First-principles data

compound	system	functional	remark	result
TiN (100), bare	inhibitor layer of trimethoxy(propyl)silane (bound by Si(nPr)(OMe)3 → SiC5H13O2* + CH3O*), 1.78 nm² surface unit cell, packing density 0.6 molecules/nm²	r²SCAN+rVV10	its electronic state is in doubt	θ_vdW 0.35; maximum pinhole diameter 9.2 angstrom; mean molecular height above the surface, measured to the topmost atom 4.5 angstrom
surface reaction cyclo[C(CH(CH₃)₂)CH(O)CHC(CH₃)CHCH](a) → cyclo[C(CH(CH₃)₂)CH(O)CHC(CH₂)CHCH](a) + H(a) on the Ru(0001) facet	-	optB88-vdW//rev-vdW-DF2	not checked against measurements	surface reaction energy ΔE, each adsorbate in its own cell -0.58 eV
HN(CH₃)₂ on the (321) surface of molybdenum	-	detailed balance with unit sticking on optB88-vdW//rev-vdW-DF2	the same calculation in rev-vdW-DF2 missed its lab check on binding energies	log₁₀ of the desorption rate coefficient in s⁻¹ at 200 °C 1.7; log₁₀ of the desorption rate coefficient in s⁻¹ at 300 °C 4.2; log₁₀ of the desorption rate coefficient in s⁻¹ at 400 °C 6.0
TS3 for Si–O bond cleavage in SiF₃-OSiH₃ (SiO₂ cluster model) by aqueous OH⁻	3 further explicit waters, etchant at 1 mol/L, associative path; at this point: 2 H transfers	B3LYP-D4/C-PCM	-	d(Si–O) for the bond to the leaving group 1.853 angstrom; imaginary frequency (absolute value) 562 cm-1